First-principles data

Mg₆SeS₅ in C2/m, no. 12
functional: r2SCAN
isochoric specific heat at 298 K: 0.706 J/(g K)

Mg3SeS2 in Cc
functional: r2SCAN
rms displacement along one axis at 298 K (Mg): 0.116 Å
rms displacement along one axis at 298 K (Se): 0.110 Å
rms displacement along one axis at 298 K (S): 0.108 Å

MgBeSe₂ in Cm, no. 8
functional: r2SCAN
remark: signs depend on the cell's orientation
piezoelectric strain coefficient (d31): -0.4 pC/N
piezoelectric strain coefficient (d32): 0.5 pC/N
piezoelectric strain coefficient (d33): -0.3 pC/N
piezoelectric strain coefficient (d35): -1.2 pC/N

BaScS₂F in P4/mmm, no. 123, at 600 K
functional: r2SCAN
lattice thermal conductivity: 2.4 W/(m K)
isotopically pure lattice thermal conductivity: 2.4 W/(m K)
lattice thermal conductivity in 100 nm grains: 2.1 W/(m K)
lattice thermal diffusivity: 1.3 mm²/s
isochoric heat capacity: 1.87 MJ/(m³ K)
heat capacity weighted anharmonic linewidth percent of frequency: 7.4

defect chalcopyrite ZnGa₂Se₄, at 300 K
functional: r2SCAN
lattice thermal conductivity: 8.8 W/(m K)
isotopically pure lattice thermal conductivity: 9.1 W/(m K)
lattice thermal conductivity in 100 nm grains: 4.2 W/(m K)
lattice thermal diffusivity: 5.4 mm²/s
isochoric heat capacity: 1.62 MJ/(m³ K)
heat capacity weighted anharmonic linewidth percent of frequency: 0.69

Zr5CuSb3 in P63/mcm
functional: r2SCAN
vibrational free energy (50 K): 28 meV/atom
vibrational free energy (100 K): 24 meV/atom
vibrational free energy (200 K): 4 meV/atom
vibrational free energy (298 K): -27 meV/atom
vibrational free energy (600 K): -165 meV/atom
vibrational free energy (1000 K): -408 meV/atom

MgVSi₂O₆ in C2/c, no. 15, at 600 K
functional: r2SCAN+U
lattice thermal conductivity (a): 4.2 W/(m K)
lattice thermal conductivity (b): 3.8 W/(m K)
lattice thermal conductivity (c): 6.4 W/(m K)

Ge₂P₂S₆ in P2₁/c, no. 14, at 300 K
functional: r2SCAN
cubic forces at classical thermal displacements percent of harmonic: 17
four phonon percent of heat carrying phonons scattering: 10
tunnelling percent of conductivity: 10